## GaAlP2 [P-4m2], +1.2% biaxial strain in the (110) plane
DFT-PBEsol results
remark: doubtful
lattice strain Δd/d_0 of the (110) planes: -1.179 %

## tetragonal TiSiC2 [P-4m2], -2% biaxial strain in the (110) plane
DFT-PBEsol results
lattice strain Δd/d_0 of the (110) planes: 2.664 %